DFT results

Crystal  Space group  System  Method  Remark  Result  experiment
SnSeS  P-3m1  -  PBE+D3(BJ)  -  calculated smallest direct gap 0.954 eV  -
ordered Ge0.125Si0.875  Cm  at 0.5 GPa  DFT (PBEsol)  without LO-TO splitting  top optical phonon 504 cm⁻¹  -
ordered W0.5Mo0.5Te2  -  2D slab  DFT (r2SCAN)  doubtful: it includes the strain energy of another functional's geometry  energy of formation -0.18 eV per atom  -
niobium phosphide (NbP)  P6_3/mmc  started as wurtzite  DFT (PBEsol)  -  density 5.448 g/cm³; mean distance to the nearest neighbour 2.429 Å; lattice constant a 4.207 Å; lattice constant c 4.927 Å; shortest distance from Nb to another atom 2.429 Å  NbP (α): density 6.4 g/cm³ (X-ray)
tin rhenium selenide (SnReSe4)  P2/m  -  rev-vdW-DF2  -  lattice constant a 5.576 Å; lattice constant b 3.622 Å; lattice constant c 6.904 Å; density 7.403 g/cm³; mean distance to the nearest neighbour 2.556 Å; β of the conventional cell 92.99 °  -
aluminum bismuth iron oxide (AlBi2FeO6)  R3  at 20 GPa  DFT (PBEsol)  -  net moment 0.10 μB per atom  -
quartz (SiO2)  P3_121  +2% biaxial strain in the (11-20) plane  DFT (LDA)  -  energy relative to the unstrained cell 3.087 meV/atom; mean in-plane stress, positive in tension 2.066 GPa  -
WGeSi2O8  Pm  -  PET-OMAD-S (machine-learned potential)  -  bulk modulus 261 GPa  -
BaSe  Fm-3m  on the lattice of BaS  HSE06@PBE  -  calculated band gap 2.61 eV  unstrained BaSe (Fm-3m): band gap 3.7 eV
cubic BaZrO3  Pm-3m  -2% uniaxial strain along [111]  RPBE  -  energy relative to the unstrained cell 4.352 meV/atom; uniaxial stress, positive in tension -4.289 GPa  -
Ni2RuCuAl2  P-4m2  -  MACE-MPA-0 (machine-learned potential)  without LO-TO splitting  top optical phonon 367 cm⁻¹  -
SiIn  I-4m2  at 0.5 GPa  DFT (PBEsol)  -  lattice constant a 5.307 Å; lattice constant c 2.908 Å; density 5.794 g/cm³; mean distance to the nearest neighbour 2.751 Å; shortest distance from Si to its first shell of neighbours 2.751 Å; longest distance from Si to its first shell of neighbours 2.908 Å  -
Pd2Ni3Si3As6  I-43m  -  DFT (PBE)  -  energy of formation 0.00 eV per atom  -
ClF3  Cmc2_1  -  GW (G₀W₀@PBE)  -  calculated band gap 6.17 eV  -
scandium gallium aluminum nitride (Sc3GaAl2N6)  Cm  -  DFT (PBE)  -  mean electron mass 1.12 electron masses  -
ordered Mg0.2Zn0.8S  R3m  +1% biaxial strain in the (0001) plane  DFT (PBE)  -  hole mass (harmonic mean over directions) 0.442 m_e  -